{"formula": "Ca2Ag2Ga", "sg": "#71", "xc": "DFT-r2SCAN", "σ_abs/V for a small spherical nanoparticle in water at λ = 400–700 nm [μm²/μm³]": 36, "σ_abs/V for a small spherical nanoparticle in water at λ = 700–1350 nm [μm²/μm³]": 4.6}
{"formula": "Ra2Cu2O3", "sg": "C2/m", "xc": "r2SCAN shifted to the HSE06 gap", "direct optical absorption onset E_onset at 1 μm⁻¹ [eV]": 3.66, "computed excess of the optical onset over the energy gap [eV]": 0.57, "direct optical absorption onset E_onset at 10 μm⁻¹ [eV]": 4.22, "589 nm absorption coefficient due to k-conserving transitions [per μm]": 0.00, "ideal solar cell efficiency for a 0.5 μm thick absorber with direct absorption only [%]": 0.7}
{"formula": "Ba2Zn3Al4Ge", "sg": "P-4m2", "xc": "DFT-r2SCAN", "electronic DOS at the Fermi energy [per eV per atom]": 0.32}
{"formula": "EuZn2P2", "sg": "#164", "xc": "DFT-r2SCAN", "shear elastic modulus [GPa]": 46.9, "tensile modulus [GPa]": 116, "Poisson's ratio": 0.23, "crystal density [g/cc]": 5.82, "incompressibility K [GPa]": 71.5, "universal anisotropy": 0.25}
{"formula": "Hf2ZrRh", "sg": "#123", "xc": "DFT-r2SCAN", "elastic constant C11 [GPa]": 202, "elastic constant C12 [GPa]": 112, "elastic constant C13 [GPa]": 93.0, "elastic constant C33 [GPa]": 173, "elastic constant C44 [GPa]": 69.6, "elastic constant C66 [GPa]": 45.5}
{"formula": "Rb2Sr(SeO3)2", "sg": "#166", "xc": "DFT-r2SCAN", "magnitude of the O quadrupole coupling constant [MHz]": 8.39, "highest ν_NQR(O) [MHz]": 2.51}
{"formula": "Li3ScNp2Se6", "sg": "#12", "xc": "r2SCAN shifted to the HSE06 gap", "index of refraction at 589 nm almost perpendicular to the ab-plane": 2.60, "nb(589 nm)": 3.29, "n (λ = 589 nm, E at 8° to a)": 3.25}
{"formula": "Nb4AlC2", "sg": "#63", "xc": "DFT-r2SCAN", "EFG Vzz (Al) [×10²¹ V/m²]": -0.38, "quadrupole asymmetry parameter for aluminum": 0.27, "magnitude of the Al quadrupole coupling constant [MHz]": 1.36, "highest ν_NQR(Al) [MHz]": 0.402, "EFG Vzz (C) [×10²¹ V/m²]": -0.62, "quadrupole asymmetry parameter for carbon": 0.11}
{"formula": "CaScPd", "sg": "#129", "xc": "DFT-r2SCAN", "Drude plasma energy ħΩ_p [eV]": 3.22, "rms electron group velocity at EF [×10⁵ m/s]": 3.13, "interconnect figure of merit ρλ [×10⁻¹⁶ Ω m²]": 16.2, "minimum unscreened plasma frequency [eV]": 2.75, "maximum plasma frequency [eV]": 3.43, "ρλ along the most favorable axis [×10⁻¹⁶ Ω m²]": 14.4}
{"formula": "HfTi4Ta3N8", "sg": "#166", "xc": "DFT-r2SCAN", "average atomic basin volume of hafnium from Bader analysis [Å^3]": 10.3, "average atomic basin volume of titanium from Bader analysis [Å^3]": 7.9, "average atomic basin volume of tantalum from Bader analysis [Å^3]": 10.9, "average atomic basin volume of nitrogen from Bader analysis [Å^3]": 11.0}
{"formula": "Rb2NaMnF6", "sg": "#139", "xc": "DFT-HSE06", "size of the largest magnetic moment inside any manganese atomic sphere [μB]": 3.30}
{"formula": "Hf4Ir7Si6", "sg": "#229", "xc": "DFT-r2SCAN", "partial DOS of Hf 5d states at EF per eV and Hf atom": 0.31, "partial DOS of Ir 5d states at EF per eV and Ir atom": 0.20, "partial DOS of Si 3p states at EF per eV and Si atom": 0.079}
{"formula": "BaLaInSe4", "sg": "P21/m", "xc": "r2SCAN+rVV10", "EFG Vzz (Ba) [×10²¹ V/m²]": -6.33, "quadrupole asymmetry parameter for barium": 0.15, "magnitude of the Ba quadrupole coupling constant [MHz]": 36.1, "highest ν_NQR(Ba) [MHz]": 18.1, "EFG Vzz (La) [×10²¹ V/m²]": -10.3, "quadrupole asymmetry parameter for lanthanum": 0.98}
{"formula": "La4Pd12Ge", "sg": "#229", "xc": "DFT-r2SCAN", "EFG Vzz (La) [×10²¹ V/m²]": -3.26, "quadrupole asymmetry parameter for lanthanum": 0.00, "magnitude of the La quadrupole coupling constant [MHz]": 16.2, "highest ν_NQR(La) [MHz]": 3.48, "EFG Vzz (Ge) [×10²¹ V/m²]": 0.00}
{"formula": "cesium europium bromide", "sg": "#62", "xc": "r2SCAN+rVV10 shifted to the HSE06 gap", "static index of refraction (electronic only)": 1.70, "high-frequency dielectric constant": 2.90, "n(589 nm)": 1.74, "long-wavelength birefringence": 0.007, "optical birefringence at 589 nm": 0.009, "V-number": 25}
{"formula": "KPaBr5", "sg": "#15", "xc": "r2SCAN+rVV10", "mean atomic volume [Å3/atom]": 36.4}